DFT results

Formula & Space group & System & Method & Remark & Result \\
\hline
rhombohedral indium gallium zinc oxide (ZnInGaO4) & R3m, rhombohedral & point defect Nb_Ga, modeled as ordered, q = +2 defects at 1E20/cm³, no phonon scattering by electrons or holes & PBEsol (partly with r2SCAN force constants) + T-matrix and Boltzmann transport & the same calculation in r2SCAN missed its lab check on dopants that give free carriers; the real, disordered material conducts heat much less well & avg. phonon-defect scattering rate (ΔM only, f = 1.5 THz) 0.071 ns⁻¹ \\
zinc-blende Ge0.5Si0.5 & F-43m, cubic & point defect S_Ge, ordered structure, neutral charge state, defect concentration 1×10²⁰ cm⁻³ & PBEsol (partly with r2SCAN force constants) + T-matrix and Boltzmann transport & the same calculation in r2SCAN missed its lab check; rough, as its electronic state depends on the k-points; the real, disordered material conducts heat much less well; the force constants are rough & avg. phonon-defect scattering rate (ΔM only, f = 0.5 THz) 0.0037 ns⁻¹; avg. phonon-defect scattering rate (ΔM only, f = 1 THz) 0.061 ns⁻¹; avg. phonon-defect scattering rate (ΔM only, f = 1.5 THz) 0.33 ns⁻¹; avg. phonon-defect scattering rate (ΔM only, f = 2 THz) 1.4 ns⁻¹; avg. phonon-defect scattering rate (ΔM only, f = 3 THz) 18 ns⁻¹; avg. phonon-defect scattering rate (ΔM only, f = 4 THz) 42 ns⁻¹ \\
bixbyite indium(III) oxide & - & point defect Au_In, In site with S6 symmetry, neutral charge state, defect concentration 1 × 10²⁰ cm⁻³ & r2SCAN + T-matrix and Boltzmann transport & this method missed its lab check & avg. phonon-defect scattering rate (ΔM only, f = 0.5 THz) 0.0083 ns⁻¹; avg. phonon-defect scattering rate (ΔM only, f = 1 THz) 0.15 ns⁻¹; avg. phonon-defect scattering rate (ΔM only, f = 1.5 THz) 1.0 ns⁻¹; avg. phonon-defect scattering rate (ΔM only, f = 2 THz) 5.7 ns⁻¹; avg. phonon-defect scattering rate (ΔM only, f = 3 THz) 35 ns⁻¹; avg. phonon-defect scattering rate (ΔM only, f = 4 THz) 28 ns⁻¹ \\
BN & F-43m & Cl on N's site, neutral, 1e20 defects/cm³ & PBEsol (partly with r2SCAN force constants) + T-matrix and Boltzmann transport & the same calculation in r2SCAN missed its lab check; from a small supercell, whose images affect the defect strongly & avg. phonon-defect scattering rate (ΔM only, f = 3 THz) 0.073 ns⁻¹; avg. phonon-defect scattering rate (ΔM only, f = 4 THz) 0.25 ns⁻¹; avg. phonon-defect scattering rate (ΔM only, f = 6 THz) 1.6 ns⁻¹; avg. phonon-defect scattering rate (ΔM only, f = 8 THz) 7.8 ns⁻¹; avg. phonon-defect scattering rate (ΔM only, f = 12 THz) 110 ns⁻¹; avg. phonon-defect scattering rate (ΔM only, f = 16 THz) 77 ns⁻¹ \\